At the HSE06 level, trigonal C1 Cu1 S2 Sb2 in P3m1 shows a volume of 19.0 Å³/atom. According to HSE12, Zn8Ge in I4/mmm has a volume of 15.7 Å³/atom. According to MACE-MPA-0 (machine-learned potential), tetragonal Cu3 Pt4 Sn1 in I4/mmm has a volume of 14.8 Å³/atom. At the r2SCAN+SOC level, tetragonal Ag1 Au3 Cu3 in I4mm shows a volume of 14.8 Å³/atom.